Simulation summary

* Ga5Al2P4Sb3 in R3m: PET-OMAD-S (machine-learned potential) ΔHf -0.2 eV per atom
* Zn4Cu2La3 in C2/m, shear strain of +2.4% between the [100] and [010] directions: r²SCAN+D3(BJ)-ATM DOS within ~0.2 eV of EF 0.766 states/eV per atom, energy relative to the unstrained structure 0.801 meV atom⁻¹, shear stress 0.492 GPa